r2SCAN gives a (10-11)-oriented LiMg2Hf9N12 surface (P-3m1) a surface energy of 1.6 J/m2. r2SCAN gives C54 TiSi2 a density of 4.12 g/cm³, an energy above competing phases of 23 meV/atom, a cohesive energy of 5.20 eV/atom and a states at Fermi level of 0.35 per eV per atom. As measured, it has a density of 4150 kg/m³ (orthorhombic).